We ran HSE06 on r2SCAN geometries on an O atom (bonded to 1 In and 2 Zn; 3.00 Å from the defect) at interstitial H (charge +1; as a hydroxyl; nearest metals Zn at 2.5 Å, Ga at 2.5 Å, In at 2.6 Å, In at 3.4 Å and In at 3.4 Å) in glassy InGaZnO$_4$ (remark: such values missed their lab check; a learned potential made the glass) and found that its quadrupole coupling C_Q of ¹⁷O is 4.74 MHz.